DFT results

Q: What does HSE06 on r2SCAN geometries give for an In atom (neighbours O at 2.05, 2.16, 2.19, 2.21, 2.36 and 2.60 Å; nearest metal Zn at 3.18 Å; 4.51 Å from the defect) at an O vacancy with one H 3.1 Å away (charge 0; as H on metal; the missing O was bonded to 2 In and 2 Ga; the metals nearest to the vacant site are Zn at 2.2 Å, In at 2.2 Å, In at 2.3 Å, In at 2.5 Å and Ga at 3.6 Å) in amorphous mixed oxide of indium, gallium and zinc in the atomic proportions 3:2:1 (remark: not checked against measurements; a learned potential made the glass; it may ionize in a larger cell; this method's Ga and In couplings were 30 to 70% too small in two measured radicals; the isotropic part lacks core polarization; this form is never the stable one in HSE06)?
A: The isotropic hyperfine interaction with the indium-115 nucleus is 321 MHz, the ¹¹⁵In hyperfine coupling tensor principal component (smallest in magnitude) is 318 MHz, the principal value of A(¹¹⁵In) with the second-largest magnitude is 318 MHz and the principal ¹¹⁵In hyperfine coupling constant of greatest magnitude is 326 MHz.

Q: What does LAK on r2SCAN geometries give for an In atom (neighbours O at 2.04, 2.06, 2.10, 2.11 and 2.31 Å; nearest metal Zn at 2.94 Å; 7.41 Å from the defect) at an O vacancy holding one H (charge 0; as H on metal; the missing O was bonded to 2 In and 2 Zn; nearest metals Zn at 1.7 Å, Zn at 1.8 Å, Ga at 2.7 Å, In at 2.7 Å and Ga at 3.3 Å) in amorphous InGaZnO4 (cooled at 270 K/ps) (remark: not checked against measurements; a learned potential made the glass; it may ionize in a larger cell; the isotropic part lacks core polarization; this form is never the stable one in HSE06)?
A: The isotropic hyperfine interaction with the indium-115 nucleus is 57.4 MHz, the ¹¹⁵In hyperfine coupling tensor principal component (smallest in magnitude) is 56.2 MHz, the principal value of A(¹¹⁵In) with the second-largest magnitude is 56.3 MHz and the principal ¹¹⁵In hyperfine coupling constant of greatest magnitude is 59.7 MHz.

Task: estimate the LAK on r2SCAN geometries result for an In atom (neighbours O at 2.18, 2.19, 2.20, 2.25 and 2.28 Å; H at 2.06 Å; nearest metal Zn at 2.90 Å; 2.06 Å from the defect) at an O vacancy holding one H (charge 0; as H on metal; the missing O was bonded to 2 In and 2 Zn; nearest metals Zn at 1.9 Å, In at 2.0 Å, In at 2.0 Å, Zn at 2.3 Å and Zn at 3.1 Å) in amorphous mixed oxide of indium, gallium and zinc in the atomic proportions 5:1:6 (remark: not checked against measurements; a learned potential made the glass; it may ionize in a larger cell; the isotropic part lacks core polarization; this form is never the stable one in HSE06).
Answer: isotropic hyperfine interaction with the indium-115 nucleus 161 MHz, ¹¹⁵In hyperfine coupling tensor principal component (smallest in magnitude) 150 MHz, principal value of A(¹¹⁵In) with the second-largest magnitude 151 MHz and principal ¹¹⁵In hyperfine coupling constant of greatest magnitude 181 MHz

Q: What does r2SCAN meta-GGA give for an In atom (neighbours O at 2.02, 2.07, 2.10, 2.29 and 2.37 Å; nearest metal Zn at 2.78 Å; 2.72 Å from the defect) at an O vacancy with one H 3.6 Å away (charge 0; as H on metal; the missing O was bonded to 3 In; the metals nearest to the vacant site are In at 2.0 Å, In at 2.0 Å, In at 2.7 Å, In at 3.4 Å and In at 3.5 Å) in a-InZnO (In:Zn = 2:1) (remark: not checked against measurements; a learned potential made the glass; it may ionize in a larger cell; this method's Ga and In couplings were 30 to 70% too small in two measured radicals; the isotropic part lacks core polarization; this form is never the stable one in HSE06)?
A: The isotropic hyperfine interaction with the indium-115 nucleus is -48.8 MHz, the ¹¹⁵In hyperfine coupling tensor principal component (smallest in magnitude) is -35.9 MHz, the principal value of A(¹¹⁵In) with the second-largest magnitude is -55.0 MHz and the principal ¹¹⁵In hyperfine coupling constant of greatest magnitude is -55.6 MHz.

Q: What does HSE06 on r2SCAN geometries give for an In atom (neighbours O at 2.06, 2.25, 2.27, 2.43 and 2.48 Å; H at 2.16 Å; nearest metal Ga at 2.99 Å; 1.9 Å from the defect) with the most spin in its sphere at an O vacancy with one H 2.7 Å away (charge 0; as H on metal; the missing O was bonded to 2 In and 2 Ga; the metals nearest to the vacant site are In at 1.9 Å, Ga at 2.1 Å, In at 2.2 Å, Ga at 2.5 Å and Ga at 3.6 Å) in a-InGaO (In:Ga = 2:1) (remark: not checked against measurements; a learned potential made the glass; this method's Ga and In couplings were 30 to 70% too small in two measured radicals; the isotropic part lacks core polarization; this form is never the stable one in HSE06)?
A: The isotropic hyperfine interaction with the indium-115 nucleus is 3270 MHz, the ¹¹⁵In hyperfine coupling tensor principal component (smallest in magnitude) is 3199 MHz, the principal value of A(¹¹⁵In) with the second-largest magnitude is 3203 MHz and the principal ¹¹⁵In hyperfine coupling constant of greatest magnitude is 3410 MHz.

Task: estimate the r2SCAN meta-GGA result for an In atom (neighbours O at 2.08, 2.08, 2.14, 2.18 and 2.29 Å; nearest metal In at 3.11 Å; 3.27 Å from the defect) at an O vacancy with one H 3.2 Å away (charge 0; as H on metal; the missing O was bonded to 4 In; the metals nearest to the vacant site are In at 1.9 Å, In at 2.0 Å, In at 2.4 Å, In at 3.8 Å and In at 3.8 Å) in amorphous In-Ga oxide (In:Ga = 3:1) (remark: not checked against measurements; a learned potential made the glass; it may ionize in a larger cell; this method's Ga and In couplings were 30 to 70% too small in two measured radicals; the isotropic part lacks core polarization; this form is never the stable one in HSE06).
Answer: isotropic hyperfine interaction with the indium-115 nucleus 178 MHz, ¹¹⁵In hyperfine coupling tensor principal component (smallest in magnitude) 174 MHz, principal value of A(¹¹⁵In) with the second-largest magnitude 175 MHz and principal ¹¹⁵In hyperfine coupling constant of greatest magnitude 187 MHz

Task: estimate the r2SCAN meta-GGA result for an In atom (neighbours O at 2.11, 2.18, 2.20, 2.21, 2.25 and 2.64 Å; nearest metal Zn at 3.24 Å; 3.97 Å from the defect) at an O vacancy with one H 2.3 Å away (charge 0; as H on metal; the missing O was bonded to 4 In; the metals nearest to the vacant site are In at 1.9 Å, In at 2.3 Å, In at 2.6 Å, In at 2.8 Å and In at 3.5 Å) in amorphous In-Ga-Zn oxide (In:Ga:Zn = 2:1:1) (remark: not checked against measurements; a learned potential made the glass; this method's Ga and In couplings were 30 to 70% too small in two measured radicals; the isotropic part lacks core polarization; this form is never the stable one in HSE06).
Answer: isotropic hyperfine interaction with the indium-115 nucleus 68.3 MHz, ¹¹⁵In hyperfine coupling tensor principal component (smallest in magnitude) 67.2 MHz, principal value of A(¹¹⁵In) with the second-largest magnitude 67.4 MHz and principal ¹¹⁵In hyperfine coupling constant of greatest magnitude 70.2 MHz

Q: What does LAK on r2SCAN geometries give for the metal with the most spin at an O vacancy holding one H (charge 0; with one electron trapped on metals) in amorphous mixed oxide of indium, gallium and zinc in the atomic proportions 1:1:4 (remark: not checked against measurements; a learned potential made the glass; the isotropic part lacks core polarization; such forms are almost never the stable ones; some sites may ionize in a larger cell; some sites have a separate and much higher structure than the next lower charge's)?
A: The Fermi contact hyperfine constant for ¹¹⁵In, mean of 4 cases where the site is In is 5412 MHz, the isotropic ¹¹⁵In HFCC (minimum over 4 sites with In as that atom) is 2395 MHz, the ¹¹⁵In isotropic hyperfine parameter a_iso (upper end of the range over 4 sites where that metal is In) is 7602 MHz, the scatter (1σ) of the isotropic ¹¹⁵In hyperfine coupling over 4 sites where that is In is 2281 MHz, the average ⁶⁹Ga A_iso over 5 sites where that is Ga is 1894 MHz and the minimum isotropic ⁶⁹Ga HFC over 5 sites where that is Ga is 1222 MHz.